Within r2SCAN+rVV10, NaLiNb2Te4 (P-3m1) is found to have an E_f of -0.78 eV per atom.

MgV6Cu7 (C2/m) was studied in r2SCAN, where its E_f equals 0.03 eV per atom.

PbNbO3F (P21/c) was studied in r2SCAN+rVV10, where its E_f equals -2.62 eV per atom.

Within r2SCAN, C3Co2Sc3 (I4/mmm, no. 139) is found to have an E_f of -0.37 eV per atom.

Within r2SCAN+U+rVV10, Co5Na2O10 (P-1, no. 2) is found to have an E_f of -1.23 eV per atom.

LiN2Nb (I-42d, no. 122) was studied in r2SCAN, where its E_f equals -1.05 eV per atom.

Ta2W5 (C2/m, no. 12) was studied in r2SCAN, where its E_f equals -0.09 eV per atom.

CuGaNiTcTi2 (P3m1, no. 156) was studied in r2SCAN, where its E_f equals -0.45 eV per atom.

Within r2SCAN, AlCuLi (P3m1, no. 156) is found to have an E_f of -0.18 eV per atom.

Within r2SCAN+rVV10, MoO10TiV2 (P4/n, no. 85) is found to have an E_f of -2.54 eV per atom.

ordered SiTe1.25Se0.75 (I-4, no. 82) was studied in r2SCAN, where its E_f equals -0.23 eV per atom.

Within r2SCAN, K5Na24 (P-3m1, no. 164) is found to have an E_f of 0.02 eV per atom.

Cs2Hf2O5 (C2/m, no. 12) was studied in r2SCAN+rVV10, where its E_f equals -3.07 eV per atom.

Within r2SCAN, Ni6Tm3Zn2 (Im-3m, no. 229) (nonmagnetic calculation) is found to have an E_f of -0.48 eV per atom.

TaMnIr2 (P4/mmm) was studied in r2SCAN, where its E_f equals -0.54 eV per atom.

Within r2SCAN, C5Sc4Zr2 (C2/m, no. 12) is found to have an E_f of -0.72 eV per atom.